According to scalar-relativistic LDA, a pair of neutral Cl and Lu atoms in vacuum (lowest-energy spin-unrestricted solution found) (remark: unlike r2SCAN's) has a difference between the numbers of majority- and minority-spin electrons at 0.45 Å of 0.00 and a difference between the numbers of majority- and minority-spin electrons at 1 Å of 2.
At the r²SCAN level, Sr-doped polar orthorhombic Hf0.5Zr0.5O2 (Pca2₁) with Sr on 3.12% of cation sites and charge-compensating vacancies on 1.56% of O sites ((001) layer strained biaxially by -3%, random alloy modelled by a single Zr16Hf15SrO63 SQS, no domain walls, long axis as 1 and polarization direction as 3, fluorite taken as the nonpolar reference) (remark: not checked against measurements) shows an e31 of -0.57 C/m², an e32 of -1.90 C/m², an e15 of 0.01 C/m² and an e24 of 0.78 C/m².